Simulation summary

With PBEsol, we obtain for InAs (P63mc) (on the lattice of InSb) an average nearest-neighbour interatomic distance of 2.817 Å and a mean distance d_avg of the 4 nearest atoms from the As site of 2.823 Å.

With PBE, we obtain for a 2D form of ReMoS4 (-0.8% biaxial strain in its plane) an average nearest-neighbour interatomic distance of 2.394 Å, a distance between the outermost atomic planes of 3.303 Å, a shortest Re–X distance (X in the first shell) of 2.378 Å and a largest Re–ligand distance in the first coordination shell of 2.412 Å.

With PBE, we obtain for GaInAsSb (Pmm2) (+2.25% shear strain between [100] and [010]) an average nearest-neighbour interatomic distance of 2.625 Å, a shortest Ga–X distance (X in the first shell) of 2.571 Å and a largest Ga–ligand distance in the first coordination shell of 2.677 Å.

Calculations on cubic NbNaO3 (on the lattice of NaWO3) with LDA yield an average nearest-neighbour interatomic distance of 2.076 Å and a mean distance d_avg of the 6 nearest atoms from the Nb site of 1.917 Å.

Calculations on a 2D form of Sc2Ge2Se5 (+2% biaxial strain in its plane) with LDA yield an average nearest-neighbour interatomic distance of 2.684 Å, a distance between the outermost atomic planes of 12.32 Å, a shortest Se–X distance (X in the first shell) of 2.582 Å and a largest Se–ligand distance in the first coordination shell of 2.840 Å.

Calculations on ZrNbN2 (P4/mmm) (-3% uniaxial strain along [110], other dimensions held) with PBE yield an average nearest-neighbour interatomic distance of 2.186 Å, a shortest Zr–X distance (X in the first shell) of 2.186 Å and a largest Zr–ligand distance in the first coordination shell of 2.254 Å.

With PBEsol, we obtain for CdMnSe2 (Cm) (+2.25% uniaxial strain along [001], other dimensions held) an average nearest-neighbour interatomic distance of 2.537 Å, a shortest Cd–X distance (X in the first shell) of 2.627 Å and a largest Cd–ligand distance in the first coordination shell of 2.662 Å.

Calculations on WCrN (P4/nmm) (on the lattice of NbCrN) with PBE yield an average nearest-neighbour interatomic distance of 2.078 Å and a mean distance d_avg of the 5 nearest atoms from the W site of 2.194 Å.

Calculations on ordered Ge0.5Si0.5O2 (Cmmm, #65) (+1.5% uniaxial strain along [100], other dimensions held) with PBE yield an average nearest-neighbour interatomic distance of 1.835 Å, a shortest O–X distance (X in the first shell) of 1.807 Å and a largest O–ligand distance in the first coordination shell of 1.959 Å.

With PBE, we obtain for a 2D form of NbSe2 (+1% biaxial strain in its plane) an average nearest-neighbour interatomic distance of 2.623 Å, a distance between the outermost atomic planes of 3.335 Å, a shortest Se–X distance (X in the first shell) of 2.623 Å and a largest Se–ligand distance in the first coordination shell of 2.623 Å.

With PBE, we obtain for cubic SrTiO3 (Pm-3m) (+1.6% biaxial strain in the (001) plane, other dimensions held) an average nearest-neighbour interatomic distance of 2.151 Å, a shortest O–X distance (X in the first shell) of 1.971 Å and a largest O–ligand distance in the first coordination shell of 2.002 Å.

With PBEsol, we obtain for ordered Ge1.5Si1.5N4 (P-6, #174) (+3% uniaxial strain along [1-100], other dimensions held) an average nearest-neighbour interatomic distance of 1.787 Å, a shortest Ge–X distance (X in the first shell) of 1.842 Å and a largest Ge–ligand distance in the first coordination shell of 1.893 Å.

Calculations on CuAu2Co (C2/m, #12) (+2% biaxial strain in the (100) plane, other dimensions held) with PBEsol yield an average nearest-neighbour interatomic distance of 2.676 Å, a shortest Cu–X distance (X in the first shell) of 2.675 Å and a largest Cu–ligand distance in the first coordination shell of 2.862 Å.

With r2SCAN, we obtain for Sn2CdO3 (C2/m, #12) (+2.4% uniaxial strain along [010], other dimensions held) an average nearest-neighbour interatomic distance of 2.172 Å, a shortest Sn–X distance (X in the first shell) of 2.132 Å and a largest Sn–ligand distance in the first coordination shell of 2.231 Å.

Calculations on a sheet of HfTaSe2Te2 with PBE yield an average nearest-neighbour interatomic distance of 2.699 Å, a distance between the outermost atomic planes of 3.443 Å, a cell length a of 3.724 Å, a cell parameter along the b axis of 6.456 Å and a mean distance d_avg of the 6 nearest atoms from the Ta site of 2.728 Å.

With r2SCAN, we obtain for SnCd3Te4 (P4/mmm, #123) (on the lattice of Pb3SnTe4) an average nearest-neighbour interatomic distance of 3.181 Å and a mean distance d_avg of the 6 nearest atoms from the Cd site of 3.239 Å.

Calculations on Zn5MgO6 (P3m1, #156) (+3% uniaxial strain along [1-100], other dimensions held) with PBEsol yield an average nearest-neighbour interatomic distance of 1.994 Å, a shortest Mg–X distance (X in the first shell) of 1.983 Å and a largest Mg–ligand distance in the first coordination shell of 2.004 Å.

With PBE, we obtain for a 2D form of Nb2InTlS4Se4 an average nearest-neighbour interatomic distance of 2.500 Å, a distance between the outermost atomic planes of 3.145 Å, a cell length a of 7.411 Å, a cell parameter along the b axis of 13.93 Å and a mean distance d_avg of the 6 nearest atoms from the Tl site of 2.990 Å.

With r2SCAN, we obtain for Ga3B2N5 (I-4m2, #119) (+4.5% shear strain between [001] and [110]) an average nearest-neighbour interatomic distance of 1.735 Å, a shortest N–X distance (X in the first shell) of 1.632 Å and a largest N–ligand distance in the first coordination shell of 1.905 Å.

With r2SCAN, we obtain for Zn2SSe (Pmn21) (+1.6% biaxial strain in the (010) plane, other dimensions held) an average nearest-neighbour interatomic distance of 2.385 Å, a shortest Zn–X distance (X in the first shell) of 2.350 Å and a largest Zn–ligand distance in the first coordination shell of 2.471 Å.

Calculations on SrAl2HfO6 (Imm2) (-4.5% uniaxial strain along [100], other dimensions held) with PBE yield an average nearest-neighbour interatomic distance of 1.955 Å, a shortest Sr–X distance (X in the first shell) of 2.302 Å and a largest Sr–ligand distance in the first coordination shell of 2.474 Å.

With PBEsol, we obtain for Al2Ga4P5As (Pmm2, #25) (-1.5% uniaxial strain along [010], other dimensions held) an average nearest-neighbour interatomic distance of 2.354 Å, a shortest Ga–X distance (X in the first shell) of 2.345 Å and a largest Ga–ligand distance in the first coordination shell of 2.408 Å.

With LDA, we obtain for a sheet of Ba2SnGeSe4 (on the lattice of Ba2SnGeS4) an average nearest-neighbour interatomic distance of 2.804 Å, a distance between the outermost atomic planes of 9.298 Å and an average distance from the Se site to its first coordination shell of 2.971 Å.

With PBE, we obtain for Fe4MnNb (P-6m2, #187) (+3% biaxial strain in the (0001) plane, other dimensions held) an average nearest-neighbour interatomic distance of 2.535 Å, a shortest Mn–X distance (X in the first shell) of 2.813 Å and a largest Mn–ligand distance in the first coordination shell of 2.978 Å.